First-principles data

## CsHfIO6 (space group P312)
r2SCAN+rVV10 results
average volume per atom: 18.4 Å3/atom

## Sr2Ba3Ge3 (space group Ima2, #46)
DFT-r2SCAN results
average volume per atom: 36.1 Å3/atom